DFT results

La₃ZnGa₂ in P-3m1
functional: r²SCAN
Fermi-level DOS projected onto La 5d orbitals (per eV per La atom): 1.08
Fermi-level DOS projected onto La 4f orbitals (per eV per La atom): 0.11
Fermi-level DOS projected onto Zn 3d orbitals (per eV per Zn atom): 0.013
Fermi-level DOS projected onto Ga 4s orbitals (per eV per Ga atom): 0.034
Fermi-level DOS projected onto Ga 4p orbitals (per eV per Ga atom): 0.46

BaAg₃ in R-3m
functional: r²SCAN
calculated band gap: 0.00 eV